Computed values

Within r2SCAN meta-GGA, tetragonal Ti2Ir (#139) is found to have a Ti 3d PDOS at EF (states/eV/Ti atom) of 0.38 and an Ir 5d PDOS at EF (states/eV/Ir atom) of 0.16.
HoPt2Si (Pnma) was studied in r2SCAN meta-GGA, where its Ho 5d PDOS at EF (states/eV/Ho atom) equals 0.46, its Pt 5d PDOS at EF (states/eV/Pt atom) equals 0.16 and its Si 3p PDOS at EF (states/eV/Si atom) equals 0.26.